OH-terminated bixbyite In2O3(111) with a bridging OH density of 3.4 nm⁻², surface In atom (bonded to 5 O; 1.5 Å below the adsorbate-free surface's top heavy atom) beside reacted Hf(NEtMe)4 (turned into C12H33HfN4 (with H from the slab, on O)), coverage 0.56 per nm²
functional: r2SCAN ΔSCF on r2SCAN+rVV10 geometries
remark: its lab check passed, but had no case like this; other products may be lower; less sure, as electrons probably drifted into a level that the hole pulls down
In 3d5/2 chemical shift referenced to the substrate's own In 3d5/2 line: 0.44 eV
final-state term of ΔEB(In 3d5/2) relative to the substrate peak: -0.05 eV